DFT results

Q: What does optB86b-vdW on r2SCAN geometries give for Si migration by the interstitial mechanism in ZrN (Fm-3m) (remark: not checked against measurements)?
A: The E<sub>int</sub> − E<sub>min</sub>, with E<sub>int</sub> for the true interstitial and E<sub>min</sub> for the lowest-energy form, on a host site is 1.58 eV.

Q: What does DFT (r2SCAN) give for interstitial Al (Al<sub>i</sub>) diffusion in hexagonal ZrB<sub>2</sub> (P6/mmm) (remark: not checked against measurements)?
A: The E<sub>int</sub> − E<sub>min</sub>, with E<sub>int</sub> for the true interstitial and E<sub>min</sub> for the lowest-energy form, on a host site is 3.65 eV.